Calculated properties

HSEsol gives GaAl4BP6 in P3m1 a theoretical energy gap of 1.7 eV.

WC predicts that PdAgSn4 in P4/mmm has a theoretical energy gap of 0.0 eV.

HSE06+D3(BJ) gives LiH4PCO3 in P21/c (+1.2% uniaxial strain along [010]) a theoretical energy gap of 7.6 eV.

WC+SOC gives L10 VIr a theoretical energy gap of 0.0 eV.

HSE predicts that HgCr2O4 in I41/amd (-3% equibiaxial strain in (100)) has a theoretical energy gap of 2.7 eV.

HSE12 gives Ag2CuSbS4 in I-42m a theoretical energy gap of 1.0 eV.

HSE predicts that MnVSe3 in P21/m has a theoretical energy gap of 0.0 eV.

r²SCAN+rVV10 predicts that Ti2Se3 in P21/m has a theoretical energy gap of 0.0 eV.

HSE gives AgCuInGaSe4 in I-4 a theoretical energy gap of 1.1 eV.

GGA-PBEsol gives Ru6Cu2IrCo6 in Cm (-1.6% [001] uniaxial strain) (remark: not the ground state) a theoretical energy gap of 0.0 eV.

HSE gives In4NPAs2 in P3m1 (under 2 GPa) a theoretical energy gap of 0.0 eV.

PBEsol+D3(BJ) predicts that TlGaSSe in P63mc (+1.2% [11-20] uniaxial strain) has a theoretical energy gap of 0.2 eV.